1. hcp Ru Σ7 (21-30)[0001] symmetrical tilt grain boundary with Al impurity, Ru-site substitution, d = 2.7 Å from the GB plane, GB area per solute 0.61 nm²: r²SCAN (remark: this method missed its lab check) E_seg relative to a substitutional site in bulk Ru (negative if bound) -0.41 eV